Simulation summary

DFT (r2SCAN) run on Ni3S4 (I41/amd), Mn substituting for Ni (4-fold site), 1 in 12 finished: cell length a = 6.623 angstrom, lattice parameter c = 9.408 angstrom, average distance from the dopant site to its 4 nearest neighbors = 2.098 angstrom, ΔV_atom/V_atom = -0.205 %